DFT results

[r2SCAN meta-GGA] AuAl in P21/m, Al vacancy, cell with β = 92° (remark: this method missed its lab check on diffusion in compounds; the path runs obliquely to this direction): hopping barrier across (100) = 0.89 eV, activation energy of diffusion, formation plus migration, across (100), stoichiometric crystal at 300 °C = 1.68 eV, hopping barrier across (001) = 0.89 eV, activation energy of diffusion, formation plus migration, across (001), stoichiometric crystal at 300 °C = 1.68 eV